At the DFT-LDA level, the point defect Ag_Y⁰ in YScAgCu [P4mm, no. 99] (periodic cell with 32 atoms) shows a density of states within about 0.4 eV of the Fermi energy of 0.817 states/eV per atom.
At the HISS level, the point defect V_Ca⁰ (11-fold site) in Ca₂PtGe₂ [C2/m, no. 12] (periodic cell with 30 atoms) shows a density of states within about 0.4 eV of the Fermi energy of 0.353 states/eV per atom.
At the HISS level, A15 Nb₃Si shows a density of states within about 0.4 eV of the Fermi energy of 0.884 states/eV per atom.
According to r2SCAN+SOC, La2RuPt3As4 [P-4m2] has a density of states within about 0.4 eV of the Fermi energy of 0.487 states/eV per atom.
According to BLYP, the point defect Cd_In in SrScPt₂In [I-4m2, no. 119] (1 out of 5) has a density of states within about 0.4 eV of the Fermi energy of 0.676 states/eV per atom.
According to hybrid DFT (HSE06), Zr3CrAl2C2 [P3m1] has a density of states within about 0.4 eV of the Fermi energy of 0.260 states/eV per atom, a spin polarisation of the electronic states near the Fermi level of -7.67 % and a highest spin moment of any atom of 2.534 μ_B.
According to HISS+SOC, the point defect Zrᵢ⁰ in ZrRhAl₂ [P4/mmm, no. 123] (periodic cell with 32 atoms) has a density of states within about 0.4 eV of the Fermi energy of 0.367 states/eV per atom.
According to DFT (PBEsol), the point defect In_Al in Ca₂Rh₃Al [R-3m, no. 166] (1 out of 4) has a density of states within about 0.4 eV of the Fermi energy of 0.705 states/eV per atom.
At the SCAN+rVV10 level, Nb₅Se₄ [I4/m, no. 87] shows a density of states within about 0.4 eV of the Fermi energy of 0.505 states/eV per atom.
At the DFT-LDA level, RuCuAl2 [Fm-3m] shows a density of states within about 0.4 eV of the Fermi energy of 0.405 states/eV per atom.
According to rMS-RPBEl, the point defect C_O in rutile-type IrO₂ (doped with 3.12% carbon) has a density of states within about 0.4 eV of the Fermi energy of 0.462 states/eV per atom.
According to AM05, the point defect Ag_Ir in A15 Nb₃Ir (1 out of 8) has a density of states within about 0.4 eV of the Fermi energy of 0.831 states/eV per atom.
According to hybrid DFT (HSE06), Li substituting for Zn (5-fold site) in Ca2Pt4Zn3Sn [P-4m2] (1 in 12) has a density of states within about 0.4 eV of the Fermi energy of 0.312 states/eV per atom.
At the DFT-LDA level, MgNi [P63/mmc] shows a density of states within about 0.4 eV of the Fermi energy of 0.747 states/eV per atom.
At the DFT (r2SCAN) level, the point defect F_O in LaTiO₃ [R-3c, no. 167] (1 out of 18) shows a density of states within about 0.4 eV of the Fermi energy of 0.562 states/eV per atom.
According to hybrid DFT (HSE06), IrNi₃B₂ [C2/m, no. 12] has a density of states within about 0.4 eV of the Fermi energy of 0.412 states/eV per atom.
According to DFT (r2SCAN), Co₂Pd₄NiPt [Pm, no. 6] has a density of states within about 0.4 eV of the Fermi energy of 0.951 states/eV per atom, a spin polarisation of the electronic states near the Fermi level of -54.92 % and a highest spin moment of any atom of 2.130 μ_B.
At the DFT (r2SCAN) level, the point defect V_Si⁰ (site 1 of 8) in Sn₃Ge₃Si₈ [P1, no. 1] (periodic cell with 42 atoms) shows a density of states within about 0.4 eV of the Fermi energy of 0.138 states/eV per atom.
According to optB88-vdW, MoSi₇C₈ [I-4m2, no. 119] has a density of states within about 0.4 eV of the Fermi energy of 0.207 states/eV per atom, a spin polarisation of the electronic states near the Fermi level of -3.08 % and a highest spin moment of any atom of 1.271 μ_B.
At the DFT (r2SCAN) level, TaCo₆Al₅ [Cmmm, no. 65] shows a density of states within about 0.4 eV of the Fermi energy of 0.398 states/eV per atom, a spin polarisation of the electronic states near the Fermi level of 45.46 % and a highest spin moment of any atom of 0.630 μ_B.
According to DFT (PBEsol), the point defect V_O⁰ in Y₃InO [P6₃/mmc, no. 194] (periodic cell with 30 atoms) has a density of states within about 0.4 eV of the Fermi energy of 0.879 states/eV per atom.
According to GAM, Ru₂PdNiSiGe₃ [Cm, no. 8] has a density of states within about 0.4 eV of the Fermi energy of 0.384 states/eV per atom.
According to DFT (r2SCAN), the point defect V_Sb⁰ in CaFe₄Sb₁₂ skutterudite (periodic cell with 34 atoms) has a density of states within about 0.4 eV of the Fermi energy of 0.445 states/eV per atom, a spin polarisation of the electronic states near the Fermi level of -48.94 %, a total magnetization of the cell of 8.505 μ_B and a highest spin moment of any atom of 2.461 μ_B.
According to DFT-LDA, the point defect V_Ni⁰ (site 4 of 4) in TiMoNi₄Si₉ [Cm, no. 8] (periodic cell with 45 atoms) has a density of states within about 0.4 eV of the Fermi energy of 0.439 states/eV per atom.
According to DFT (r2SCAN), the point defect V_Se⁰ (site 1 of 2) in La₅PSe₄ [I4/mmm, no. 139] (periodic cell with 30 atoms) has a density of states within about 0.4 eV of the Fermi energy of 0.570 states/eV per atom.
According to GAM, Zr₅Al₃N [P6₃/mcm, no. 193] has a density of states within about 0.4 eV of the Fermi energy of 0.694 states/eV per atom.
According to HSE12s, the point defect Si_Sb in Al₂AsSb [C2/m, no. 12] (1 out of 18) has a density of states within about 0.4 eV of the Fermi energy of 0.315 states/eV per atom.
At the hybrid DFT (HSE06) level, the point defect V_Sn⁰ in SnZnGe₂O₆ [R3, no. 146] (periodic cell with 40 atoms) shows a density of states within about 0.4 eV of the Fermi energy of 0.001 states/eV per atom.
At the hybrid DFT (HSE06) level, CaNi₃Si₂ [P6/mmm, no. 191] shows a density of states within about 0.4 eV of the Fermi energy of 0.421 states/eV per atom.
According to HISS, the point defect Sn_Sc⁰ in Sc₆Sn₂O [P-3m1, no. 164] (periodic cell with 27 atoms) has a density of states within about 0.4 eV of the Fermi energy of 0.689 states/eV per atom.
At the HISS level, Co substituting for Ni (site 3 of 5) in Ni12AlAs3 [P4/mmm] (4.17% Co) shows a density of states within about 0.4 eV of the Fermi energy of 0.391 states/eV per atom.
At the BEEF-vdW level, Ta₄Ir₅Zn [P4/mmm, no. 123] shows a density of states within about 0.4 eV of the Fermi energy of 0.723 states/eV per atom.